orthorhombic Sr2HgF6 in Immm; r2SCAN meta-GGA; electron effective mass: 0.72 electron masses
orthorhombic Sr2MgSb2 in Cmc2_1, -0.8% uniaxial strain along [001]; HSE06 hybrid DFT; lattice constant a: 4.777 Å; lattice constant b: 17.89 Å; lattice constant c: 7.968 Å; density: 4.321 g/cm³; mean distance to the nearest neighbour: 3.050 Å; shortest distance from Sb to its first shell of neighbours: 2.839 Å
monoclinic AgSeO3 in P2_1/m, +1.5% biaxial strain in the (001) plane; MACE-MPA-0 (machine-learned potential); energy relative to the unstrained cell: 1.833 meV/atom; mean in-plane stress, positive in tension: 1.395 GPa
trigonal BaPdBiO6 in P312; rev-vdW-DF2; density of states within about 0.2 eV of the Fermi level: 0.983 states/eV per atom